First-principles data

Task: estimate the r2SCAN+rVV10 result for one HF molecule in amorphous phase of GeO₂ (at one cell's lowest site, centred 2.63 Å from the nearest atom of the undisturbed glass, closest contact H to O 1.72 Å, at rest) (remark: a learned potential made the glass).
Answer: net charge of the molecule from Bader analysis -0.02 e, guest molecule bond length 0.967 angstrom, displacement of the most displaced atom of the amorphous host 0.28 angstrom and strain energy E_strain of the host glass 0.26 eV